B3LYP-D4/C-PCM run on TS1 for W-O cleavage of WO2(OH)-OWO2OH (WO3 cluster model) by aqueous F⁻, 4 further explicit waters, etchant at 1 mol/L, a path on which the metal first binds the new group; at this point: W-F forms and H transfer finished: length of the W–O bond to the leaving group = 1.912 Å, unsigned wavenumber of the imaginary mode = 120 1/cm, W···F distance for the bond being formed = 2.465 Å, angle of the bond being formed to the leaving-group bond = 73 deg